The etch step (*Ge)2GeBr2 → the surface without it + GeBr2(g) (GeBr2 leaving; once the site has reacted with 1 Br2) on Ge(100)-(2×1):Br with one Br per dimer atom (1.28 nm² cell) was studied in r2SCAN+rVV10 (remark: includes the strain of a crowded layer; its k-points omit Γ, so the gap may be too wide; one ligand starts as a bridge to another atom; other bonds change too), where its calculated gap of the thin slab with its surface states (at the transition state) equals 0.93 eV and its calculated gap of the thin slab with its surface states (after the step, with any gaseous product gone) equals 0.41 eV.